First-principles data

the reaction MoH2Cp2* + H* → MoH2(Cp)* + CpH* on Mo/Si-terminated tetragonal MoSi2(110)
functional: rev-vdW-DF2
remark: this method missed its lab check; only an estimate, as no saddle converged
activation barrier from reactants adsorbed at infinite separation: 0.94 eV

the reaction CHC(O)CHCO* + O* → CC(O)CHCO* + OH* on Rh(100)
functional: RPBE//rev-vdW-DF2
activation barrier from reactants adsorbed at infinite separation: 0.99 eV